First-principles data

We ran PBEsol on the (110) facet of intermetallic YHg [Pm-3m] (15.6 Å thick) and found that its vacuum work function is 3.62 eV. When a nanosheet of aluminum gallium selenide (AlGaSe<sub>2</sub>) is calculated with PBE+D3 (remark: doubtful), the electron affinity is 3.45 eV.